* tetragonal TaNbWC3 (I4mm): LDA enthalpy of formation -0.40 eV atom⁻¹
* gamma-CuBr (110) (F-43m), 11.8 Å slab: PET-MAD-S 1.6 (machine-learned potential) (remark: doubtful: the cells may differ in a second way, such as a distortion that only some of them made, so their differences needn't come from the stated change) E_surf 0.03 J m⁻²
* orthorhombic tridymite (SiO2) (C222_1), (110) surface plane, 13.1 Å slab: GGA-PBE (remark: doubtful: it includes the strain energy of another functional's geometry) E_surf 1.80 J m⁻² [experiment: SiO2 (amorphous, fused silica): mean surface energy = 0.3 J/m² (approximate, solid-vapour)]
* tetragonal Al5P3As2 (I-4m2), silicon atom occupying an aluminum lattice site (Si_{Al}) (next to 4 As), site fraction 1/25: r²SCAN substitution energy 2.09 eV
* pyrite-type ZnS2 (001), 12.0 Å slab: GGA-PBE electron affinity (EA) 3.78 eV
* CaF2-type AuIn2, platinum atom occupying a gold lattice site (Pt_{Au}), site fraction 1/8: GGA-PBE a-axis lattice constant 6.660 Å, average distance from the impurity site to the 8 nearest atoms 2.819 Å, change in average atomic volume -1.065 %
* HfSSe (P3m1), sheet, 5 layers: HSE06@PBE calculated direct band gap 2.433 eV
* tetragonal ZnO (100) (P4_2/mnm), 11.1 Å slab: WC electron affinity (EA) 4.76 eV [experiment: ZnO (P63mc): electron affinity = 4.3 eV]